DFT results

According to r²SCAN+rVV10, MoWS2Se2 (space group Cm) has an enthalpy of formation of -0.9 eV/atom.

At the PET-OMat-S (machine-learned potential) level, iron dicarbide (space group Immm) shows an average volume per atom of 8 Å3/atom.